transition-state theory on r2SCAN+rVV10 gives the reaction O-H* + SiH3Me → O-SiH2Me* + H2 (first ligand exchange) on a-SiO2 (4.1 OH/nm²) (calculated in a cell of 1.45 square nanometers) (remark: this method missed its lab check on barriers; one patch of a glass that a learned potential made) a log10 k for the surface reaction of the adsorbed reactant (k in s⁻¹, 300 °C) of -0.8 and a log10 k for the surface reaction of the adsorbed reactant (k in s⁻¹, 400 °C) of 0.9. transition-state theory on r2SCAN+rVV10 predicts that the reaction Si2H6(g) → SiH3* + SiH3* (dissociative adsorption; SiH3 goes to the Ge atom and SiH3 to the Si atom) at two bonded surface atoms (bare Si and bare Ge) on H-terminated Si(110) except at the reaction site (cell cross-section 1.25 nm² parallel to the surface) (remark: this method missed its lab check on barriers) has a log10 k (s⁻¹) for barrier crossing from the adsorbed state, 800 °C of 9.7 and a log10 k (s⁻¹) for barrier crossing from the adsorbed state, 1000 °C of 10.0.